The reaction Al-N-H* + BCl3 → Al-N-BCl2* + HCl (next cycle's ligand exchange; following N-H* + AlMe3 → N-AlMe2* + CH4 and then N-AlMe2* + NH3 → N-AlMe(NH2)* + CH4 and then N-AlMe(NH2)* + NH3 → N-Al(NH2)2* + CH4; the grafted Al is bonded to one N and two NH2 of the surface) on β-phase Si3N4(0001) at coverages of 6.0 NH2 nm⁻² and 6.0 NH nm⁻² (cell area 1.50 nm²) was studied in r2SCAN+rVV10, where its length of the newly formed B–N bond in the product equals 1.37 Å.

Within B2GP-PLYP-D3(BJ)//ωB97X-D3(BJ), the gas-phase dissociative electron attachment e⁻ + Hf(OMe)4(PMe3) → Hf(OMe)3(PMe3)⁻ (as loosely held pieces) + OCH3 (remark: not checked against measurements) is found to have a thermochemical reaction threshold ΔE(0 K) of 5.11 eV.

An ordered monolayer of the thiol C7H8S (R-SH → RS* + H*, R = benzyl, H* on a surface anion) on clean monoclinic WO3(001) (3.69 molecules/nm², 2 per cell) was studied in optB88-vdW on rev-vdW-DF2 geometries (remark: not checked against measurements; protons moved, so the layer isn't quite the equation's product), where its ΔE_rxn per molecule (vs uncoated surface + gas, negative if favourable) equals -1.59 eV.

LiTaO3 [No. 161] (LiNbO3 structure, (0001) biaxial tension, equal in-plane strains, zero out-of-plane normal stress) was studied in r²SCAN (remark: the structure may change to another form before the highest stress; past the first instability in r2SCAN), where its relative volume change at 14.5% biaxial strain equals 25.8 %, its relative volume change at 15% biaxial strain equals 26.5 %, its relative volume change at 16% biaxial strain equals 28.4 %, its relative volume change at 18% biaxial strain equals 31.2 %, its relative volume change at 20% biaxial strain equals 34.5 % and its relative volume change at 22% biaxial strain equals 38.3 %.

Within r2SCAN on r2SCAN+rVV10 geometries, a Ga atom (in C4H10Ga; bonded to 2 C, and to 2 O of the surface) of reacted GaEt3 (split into C4H10Ga (on O) and C2H5 (on Zn)) on hydroxyl-terminated wurtzite ZnO(0001) with bridging OH at a surface density of 5.6 nm⁻² (θ = 0.92 nm⁻²) (remark: the slab has an unscreened polarization field; other products may be lower) is found to have a ground-state partial charge on Ga from Bader analysis of 1.51 e, a Ga Bader charge (core-hole state, incl. hole charge) of 1.82 e and a Bader electrons gained by the adsorbate upon core-hole creation (overestimates the charge transfer) of 0.27.

An O atom (bonded to 2 In and 2 Zn; 3.07 Å from the defect) at an O vacancy holding two H (charge +2; as one H on metal and a hydroxyl; the missing O was bonded to 3 In and 1 Zn; nearest metals Zn at 1.8 Å, In at 2.2 Å, In at 2.3 Å, In at 2.8 Å and In at 3.0 Å) in amorphous In-Zn oxide (In:Zn = 1:1) was studied in HSE06 on r2SCAN geometries (remark: such values missed their lab check; a learned potential made the glass), where its ¹⁷O quadrupole coupling constant (C_Q) equals -3.92 MHz.

Substitutional Cd on the Si site in alpha-quartz SiO2 [No. 154] (charge -1, spin 1/2, about C1 symmetry, nucleus: Si with 4 O at 1.57 to 1.64 Å, 4.13 Å from the atom with the most spin) was studied in PBEsol on HSE06 geometries, where its N↑ − N↓ in the atom's Voronoi cell equals 0.002 electrons.

Within rev-vdW-DF2//r2SCAN+rVV10, CF2 on α-Al2O3(0001) chlorinated to 5.1 terminal Cl per nm², with 5.1 bridging OH per nm² (undissociated, 0.73 molecules/nm²) (remark: not checked against measurements; at best metastable, as a reacted form is lower in r2SCAN+rVV10; a bond of the surface opens) is found to have a ΔE_ads (negative means binding) of -0.62 eV.

Within harmonic transition-state theory on RPBE//rev-vdW-DF2, the dissociation step *SiBr(CH3)2 → *SiBrCH3 + *CH3 on the (110) facet of W is found to have a log10 k_fwd (s⁻¹) at 200 °C of 6.9, a log10 k_fwd (s⁻¹) at 300 °C of 7.7, a log10 k_fwd (s⁻¹) at 400 °C of 8.3 and a log10(k_rev/s⁻¹) at 300 °C, per site at unit coverages of 10.8.

An ordered monolayer of the carboxylic acid C8H8O2 (R-COOH → RCOO* + ½ H2, R = benzyl) on clean Ag(111) (3.97 molecules/nm², 2 per cell) was studied in rev-vdW-DF2, where its average number of bonds between adsorbate and surface, Nb equals 2.5 per molecule and its avg. bond length, adsorbate O to substrate Ag equals 2.32 Å.

an O vacancy with added H near the interface of amorphous Al2O3 on β-Ga2O3(-201) (3.1 Å into the amorphous Al2O3 from interface 1) was studied in r²SCAN (remark: one site in one model; a lower structure may be missing; the passivant doesn't stay bonded at the defect; includes a wider rearrangement of the stack; its depth differs with its charge; not checked against measurements), where its passivation reaction energy (negative if exothermic) exchanging atoms with H2 molecules (Fermi level at mid-gap of β-Ga2O3) equals -0.63 eV.

Within r2SCAN+rVV10 on rev-vdW-DF2 geometries, an ordered monolayer of the alkyne C10H18 (R-C≡CH → RCC* + ½ H2, R = octyl) on clean Ir(111) (5.24 molecules/nm², 1 per cell) (remark: not checked against measurements; a thicker slab probably binds a little more strongly) is found to have a ΔE_rxn per molecule (vs uncoated surface + gas, negative if favourable) of -2.25 eV.